Compound & Symmetry & System & Theory & Average volume per atom [A^3/atom] \\
\hline
Pt$_2$S$_8$Se$_2$Sn$_3$ & P3m1 & uniaxial strain ∥ [11$\bar{2}$0]: -0.5% & PET-OMat-S+D3(BJ) (machine-learned potential) & 20.8 \\
Al$_8$As$_3$P$_4$Sb & P3m1 & - & SevenNet-0 (machine-learned potential) & 22.8 \\
Al$_2$BiLaO$_6$ & R3 & biaxially strained by +3% in the (0001) plane & DFT-PBEsol & 11.4 \\
Cd$_4$S$_2$SnTe$_3$ & R3m & - & DFT-HSE06 & 32.6 \\
CaCuP & P6$_3$/mmc & - & DFT-r2SCAN & 18.3 \\
Cd7S4Te3 & Imm2 & - & SOGGA & 28.2 \\
Al$_2$PSb & P3m1 & 4 GPa & DFT-r2SCAN & 23.5 \\
BHfRh$_3$ & Pm$\bar{3}$m & - & MACE-MPA-0 (machine-learned potential) & 13.9 \\